1. Si0.5Ge0.5(100), with OH on each dimer's Si and H on its Ge, on alternate sides of the row, surface Si atom (bonded to 2 Ge, and to 2 O of the adsorbate; 4.3 Å below the adsorbate-free surface's top heavy atom) beside reacted O3 (split into 3 × O (on Si)), coverage 0.82 per nm²: r2SCAN ΔSCF on r2SCAN+rVV10 geometries (remark: one random arrangement of the alloy; other products may be lower) core-level Si 2p3/2 binding energy (from the vacuum level of the adsorbate-free surface, calibrated to one measured line) 105.01 eV, core-level Si 2p3/2 binding-energy shift (relative to the substrate's own line) 1.37 eV, initial-state part of the Si 2p3/2 shift (relative to the substrate's own line) 0.67 eV, final-state (screening) part of the Si 2p3/2 shift (relative to the substrate's own line) 0.70 eV
2. CH₃NCH₂(a) → CH₃NCH(a) + H(a) on the Ir(111) facet: RPBE//rev-vdW-DF2 activation barrier from the adsorbed reactant 0.58 eV, energy of the transition state relative to the gas-phase reactant -0.27 eV
3. α-AlF3(11-20), reaction AlCl* + 2 F* → Al vacancy + AlF2Cl(g) at a top Al atom (originally bonded to 5 F), 1.39 nm² cell: rev-vdW-DF2//r2SCAN+rVV10 (remark: not checked against measurements) desorption energy of the etch product 3.48 eV
4. Nb on W's site beside N on Se's site in free-standing monolayer 2H-WSe2: DFT-HSE06 (remark: such sites, shapes and spins missed their lab check) net spin moment (charge 0) 0.0 μB, distance from the Nb atom to its nearest neighbour, N (charge 0) 2.00 Å, Bader charge of the Nb atom (charge 0) 1.67 e, distance from the N atom to its nearest neighbour, W (charge 0) 1.98 Å, Bader charge of the N atom (charge 0) -1.31 e, net spin moment (charge -1) 1 μB
5. aqueous-phase [AsO(OH)₂]−, three-coordinate pyramidal, singlet: B3LYP-D4/C-PCM with no outer waters highest harmonic wavenumber 3732 cm-1
6. rutile SnO2 [P42/mnm], Si on Sn's site, charge +1, spin 1/2, about C2v symmetry, nucleus: Sn with 6 O at 2.05 to 2.12 Å, 3.64 Å from the atom with the most spin, mean of 2 alike: PBEsol on HSE06 geometries net spin on the atom (in its Voronoi cell) -0.001 electrons
7. gaseous WClBr⁻, sextet, anion of: bromochlorotungsten: PBE0-D3(BJ)//ωB97X-D3(BJ) (remark: a ground state's spin is unsure; the ion may have a lower form) electronic energy of the quartet relative to the sextet 0.43 eV
8. wurtzite AlN with In on 8.33% of the cation sites, with the dopants filling adjacent basal planes in turn, stress-free, Al44In4N48 cell: DFT (LDA) longitudinal sound speed along c at open circuit 10.16 km/s
9. clean Si(100)-p(2×2) with buckled dimers, etch step SF6(g) → 3 F (each on 1 Si) + SF3 (on 1 Si) (SF6 breaking its S-F bond), cell area 1.18 nm²: transition-state theory on r2SCAN+rVV10 (remark: not checked against measurements) log10 of the rate of crossing the barrier in s⁻¹ (from the gas at 1 Torr, per free site, 25 °C) 0.1, log10 of the rate of crossing the barrier in s⁻¹ (from the gas at 1 Torr, per free site, 250 °C) 1.4, log10 of the rate of crossing the barrier in s⁻¹ (from the gas at 1 Torr, per free site, 600 °C) 2.3, log10 of the rate constant of crossing the barrier in s⁻¹ (from the adsorbed state, 25 °C) 6.6, log10 of the rate constant of crossing the barrier in s⁻¹ (from the adsorbed state, 250 °C) 9.3, log10 of the rate constant of crossing the barrier in s⁻¹ (from the adsorbed state, 600 °C) 10.8
10. CsCl-type RhMg [Pm3̄m, cubic], r²SCAN geometry: DFT-HSE06 ballistic conductance per area (across the (001) plane) 0.945 ×10¹⁵ S/m², ballistic conductance per area (across the (110) plane) 0.947 ×10¹⁵ S/m², ballistic conductance per area (across the (111) plane) 0.981 ×10¹⁵ S/m²
11. 4H-carborundum, interstitial Ti (Tiᵢ), 4H polytype, charge 0, spin 1, about Cs symmetry, nucleus: Si with 4 C at 1.86 to 1.98 Å and 1 Ti at 2.45 Å, 2.45 Å from the atom with the most spin, mean of 2 alike: r2SCAN on HSE06 geometries (remark: the ground state is unsure; the isotropic part lacks core polarization) isotropic ²⁹Si hyperfine coupling a 11.6 MHz, axial ²⁹Si hyperfine coupling b (A∥ = a + 2b) 0.83 MHz
12. bare Mo(110), ordered monolayer of the carboxylic acid C12H24O2 (R-COOH → RCOO* + ½ H2, R = undecyl), 4.09 molecules per nm², 2 per cell: rev-vdW-DF2 (remark: a carboxylate has bent over, and binds through its carbon too) number of gauche bonds in the tails 0 per cell, mean number of bonds to the surface 6 per molecule, mean bond length from the molecule's O to the surface's Mo 2.18 Å, mean bond length from the molecule's C to the surface's Mo 2.43 Å
13. amorphous SiO2 with 4.1 OH per nm², tetrakis(dimethylamido)hafnium adsorbed on a full inhibitor layer of butanoic acid (bound by nPrCOOH + OH* → C4H7O2* + H2O; 3.4 per nm²), 1.45 nm² cell: r2SCAN+rVV10 (remark: not checked against measurements; one patch of a glass that a learned potential made; the slab has a lower form) molecular adsorption energy (negative if bound) -0.84 eV
14. anatase TiO₂/SnO₂ (100) superlattice, 1 and 1 cation planes in turn, stress-free, space group Pmma, the ideal anatase cell's axes, single domain at 0 K and fixed strain: DFT (LDA) (remark: the same calculation in r2SCAN+rVV10 missed its lab check) mean static permittivity 40.6, static permittivity normal to the layers 50.3, static permittivity along a 50.3, static permittivity along b 58.0, static permittivity along c 13.5
15. gaseous AlMe2(NH3), name: amminedimethylaluminium: B2GP-PLYP-D3(BJ)//ωB97X-D3(BJ) (remark: not checked against measurements) vertical ionization energy 5.82 eV, adiabatic ionization energy 4.84 eV, vertical electron affinity 0.12 eV, adiabatic electron affinity 0.23 eV, anion vertical detachment energy 0.42 eV
16. cubic gallium(III) phosphide, diffusion of the Ti_Ga-Vac_Ga complex, path: the lowest for long-range travel, charge -2: DFT-HSE06 (remark: not checked against measurements) lowest principal value of the saddle's elastic dipole less the ground state's orientation average (positive if it expands the crystal) -4.3 eV, middle principal value of the saddle's elastic dipole less the ground state's orientation average (positive if it expands the crystal) -0.4 eV, highest principal value of the saddle's elastic dipole less the ground state's orientation average (positive if it expands the crystal) 5.0 eV
17. the gas-phase reaction Zr(MeCp)2Me(OMe) → Zr(MeCp)Me(OMe) + MeCp: a collision-limit estimate on ωB97M(2)//PBE0-D3(BJ) (remark: not checked against measurements) log10 of an upper bound on the high-pressure rate constant in s⁻¹ (200 °C) -21.9, log10 of an upper bound on the high-pressure rate constant in s⁻¹ (300 °C) -14.3, log10 of an upper bound on the high-pressure rate constant in s⁻¹ (400 °C) -8.9
18. hydroxylated α-Al₂O₃ (0001) facet with bridge-bonded OH at a surface concentration of 15.3/nm², O atom (bonded to C and Ti; accepting 2 H bonds from O; one of 4 alike) of intact adsorbed Ti(OiPr)4, areal coverage of 0.73 per square nanometer: HSE06 ΔSCF on r2SCAN+rVV10 geometries (remark: its lab check passed, but had no case like this) core-level O 1s binding energy (from the vacuum level of the adsorbate-free surface, calibrated to one measured line) 535.60 eV, core-level O 1s binding-energy shift (relative to the substrate's own line) 1.44 eV
19. β-Ga2O3 (C2/m) with Sn on 2.5% of the Ga sites (9.5×10²⁰ cm⁻³), periodic array of neutral dopants, site beside 6 O, at the undoped r2SCAN lattice, no spin-orbit coupling: HSE06 on r2SCAN geometries (remark: this method missed its lab check) calculated change in the band gap on doping (between the host-like band edges) -0.163 eV
20. a Si dangling bond (backed by three Si) near the interface of SiO2 on Si(001) (model 3), 0.9 Å into the Si from interface 2: DFT-HSE06 (remark: one site in one model; this method failed its lab check) transition level above valence band of Si (0/-1) 0.94 eV, transition level below conduction band of Si (0/-1) 0.19 eV, transition level above valence band of amorphous SiO2 (0/-1) 5.08 eV, transition level below conduction band of amorphous SiO2 (0/-1) 2.39 eV
21. CH₄/NiSi(010) (Ni/Si-terminated, axis convention b < a < c): r2SCAN+rVV10//rev-vdW-DF2 (remark: the same calculation in rev-vdW-DF2 missed its lab check) adsorption energy (negative if bound) -0.15 eV
22. C6* (chain) → CCCCC* + C* on Rh(211), chain-C6: a chain of bare carbon atoms: rev-vdW-DF2 (remark: this method missed its lab check) activation barrier from the adsorbed reactant 1.12 eV
23. pseudomorphic In₀.₅Ga₀.₅As layer on an InP(001) substrate, In atom (bonded to 2 P at 2.55 Å and 2 As at 2.62 Å; 0.8 Å into the InP from the interface) in a stack: HSE06 ΔSCF (remark: atoms' shifts narrowly missed their lab check; one small model of the interface; the alloy is an ordered stand-in; includes this model's interface dipole) core-level In 3d binding-energy shift (relative to the mean line inside the In0.5Ga0.5As) 0.07 eV
24. Hf₀.₅Zr₀.₅O₂:Ba (Pca2₁, 6.25% cation-site substitution, 3.12% of O sites vacant for charge balance), (111) thin film under +2% biaxial strain, one quasirandom Hf₁₅Zr₁₅Ba₂O₆₂ supercell: DFT (LDA) (remark: not checked against measurements; the polar phase is strongly distorted) lattice constant a 5.227 Å, lattice constant b 5.037 Å, lattice constant c 5.108 Å